DFT results

In on Si's site near the interface of SiO2 on Si(001) (model 3), 3.4 Å from interface 1 on the Si side
functional: HSE06 hybrid DFT
remark: one site in one model; this method missed its lab check
transition level above valence band of Si (0/-1): 0.10 eV